DFT results

| crystal | space group | method | volume per atom [Å³ per atom] |
|---|---|---|---|
| GeSnSiC₃ | #1 | DFT-PBEsol | 12.8 |
| Ga₂Al₃P₃Sb₂ | #44 | DFT-HSE06 | 23.6 |